Calculated properties

We ran BEEF-vdW on a (110)-oriented surface of tetragonal CoNiSb2Zr2 (space group I-42d) (6.4 Å film) (remark: doubtful: it includes the strain energy of another functional's geometry) and found that its E_surf is 1.37 J m-2.
When a (001)-oriented surface of monoclinic C3Nb2Ti2 (space group C2/m) (5.3 Å film) is calculated with r²SCAN, the E_surf is 2.58 J m-2.
When a (100)-oriented surface of tetragonal Nb2PdSi2 (space group P4/mbm) (9.6 Å film) is calculated with vdW-DF2 (remark: doubtful: it includes the strain energy of another functional's geometry), the E_surf is 1.80 J m-2.
We ran SevenNet-0 (machine-learned potential) on a (001)-oriented surface of tetragonal SeTe2Y3 (space group I4/mmm) (9.1 Å film) and found that its E_surf is 0.18 J m-2.
We ran GGA-PBEsol on a (11-20)-oriented surface of trigonal CuNiSb2 (space group P-3m1) (4.0 Å film) and found that its E_surf is 0.89 J m-2.
We ran PET-MAD-S 1.6 (machine-learned potential) on a (110)-oriented surface of tetragonal RhZn8 (space group I4/mmm) (11.5 Å film) and found that its E_surf is 1.20 J m-2.
When a (100)-oriented surface of orthorhombic Ca3Ga2Ge2 (space group Immm) (10.1 Å film) is calculated with r²SCAN, the E_surf is 1.11 J m-2.
When a (10-11)-oriented surface of 9R copper (10.8 Å film) is calculated with PET-OMat-S (machine-learned potential), the E_surf is 1.48 J m-2. In experiments on Cu (Fm-3m), the mean surface energy is 1.7 J/m² (solid-vapor).
When a (10-10)-oriented surface of hexagonal Ga3NiRu2Zr3 (space group P-62m) (12.3 Å film) is calculated with PET-OMat-S (machine-learned potential), the E_surf is 1.78 J m-2.
When a (100)-oriented surface of orthorhombic Cu5GePt2 (space group Pbam) (10.5 Å film) is calculated with r²SCAN, the E_surf is 1.71 J m-2.
We ran WC on the (110) surface of NbW2Mo (space group F-43m) (11.2 Å film) (remark: doubtful: it includes the strain energy of another functional's geometry) and found that its E_surf is 3.35 J m-2.
We ran HSE on a (110)-oriented surface of rocksalt lithium iodide (8.4 Å film) and found that its E_surf is 0.15 J m-2.
When a (010)-oriented surface of orthorhombic MoNbW4 (space group Amm2) (9.5 Å film) is calculated with PET-MAD-S 1.6 (machine-learned potential), the E_surf is 3.81 J m-2.
We ran HSE12 on a (100)-oriented surface of tetragonal Al4Ir3Rh (space group I4/mmm) (8.4 Å film) (remark: doubtful: it includes the strain energy of another functional's geometry) and found that its E_surf is 2.27 J m-2.
When a (11-20)-oriented surface of rhombohedral GaO2V (space group R-3m) (8.3 Å film) is calculated with r2SCAN+rVV10, the E_surf is 1.19 J m-2.
When a (10-10)-oriented surface of hexagonal Cu2Si (space group P-62m) (21.9 Å film) is calculated with LDA (remark: doubtful: it includes the strain energy of another functional's geometry), the E_surf is 1.42 J m-2.